At the MACE-MPA-0 (machine-learned potential) level, Cu2NiPd4 (C2/m, No. 12) shows a shear modulus (Hill average) of 51.20 GPa, a Young's modulus (Hill average) of 138.1 GPa, a highest zone-centre vibration of the computed cell of 204.1 cm⁻¹, an energy of mixing from Cu2Pd5 and Cu2Ni5 in the C2/m structure of 4.944 meV/atom, a Poisson's ratio (Hill average) of 0.349 and a longitudinal speed of sound in a polycrystal of 4.603 km/s.
According to DFT-PBEsol, AgAuCuSn (P2_1/m, No. 11) has a lowest optical phonon at the zone centre (negative if imaginary) of 37.94 cm⁻¹.